We ran r2SCAN on missing O atom with 2 H atoms added, near the boundary of amorphous HfO₂ on amorphous InGaZn₄O₇ (at a depth of 5.4 Å in amorphous HfO₂ from interface 1) (remark: one site in one model; one charge is only metastable; the passivant doesn't stay bonded at the defect; the defect moves or rebonds away from this site; the same calculation in HSE06 missed its lab check) and found that its transition level above valence band of amorphous InGaZn4O7 (+4/+2) is 2.10 eV. When Sn substituting for Zn near the a-Al₂O₃/a-InGaZn₄O₇ interface (at a depth of 0.3 Å in amorphous InGaZn₄O₇ from interface 1) is calculated with HISS (remark: one site in one model; a metastable level in HSE06; the glass itself may hold the carrier; the same calculation in HSE06 missed its lab check), the transition level above valence band of amorphous InGaZn4O7 (+1/0) is 2.83 eV.